Calculated properties

NaBa3AgTe3 (space group #221)
functional: r2SCAN meta-GGA
ΔH_f: -1.34 eV per atom

WOF4 (space group #79)
functional: r2SCAN+U+rVV10
frequency of the most intense infrared-active mode: 889 cm-1
maximum IR mode intensity: 1201 km/mol per formula unit
volume-normalised total infrared band strength: 31.56 km/mol per Å³
fraction of the total IR intensity in the strongest line: 48 %
highest Γ-point phonon frequency without LO–TO splitting: 889 cm-1

Bi3SeS2I3 (space group #185)
functional: r2SCAN+D4
ρ: 6.22 g/cm³
formation energy with respect to competing phases: 31 meV atom⁻¹

DyInS3 (space group #155)
functional: r2SCAN+rVV10
remark: 4f moments left out
magnetic moment per atom: 0.00 μ_B/atom

CoNiSi (space group P63/mmc)
functional: r2SCAN meta-GGA
ρ: 7.55 g/cm³
D(E_F): 0.41 per eV per atom

Li3Mo4O8 (space group #5)
functional: r2SCAN+U
ρ: 5.37 g/cm³
formation energy with respect to competing phases: 58 meV atom⁻¹

LiBaP7 (space group P-1)
functional: r2SCAN meta-GGA
theoretical energy band gap: 2.16 eV

HgAl2Te4 (space group #12)
functional: r2SCAN+rVV10
volume: 32.1 Å3/atom

Tl2Y2SnS5 (space group R3m), gap: HSE06, wavelength: 589, thickness: 500
functional: r2SCAN+rVV10
theoretical Kane energy E_P of the lowest direct interband transition: 0.43 eV

Sm3Bi2Te3 (space group P63/mcm)
functional: DFT (PBE)
remark: 4f moments left out
magnetic moment per atom: 0.00 μ_B/atom

BiFeO4 (space group I41md)
functional: r2SCAN+U
volume: 12.1 Å3/atom

Sr3HfNb2O9 (space group #164), without spin polarization
functional: r2SCAN meta-GGA
ρ: 6.36 g/cm³
cohesion energy: 6.59 eV per atom
D(E_F): 0.286 per eV per atom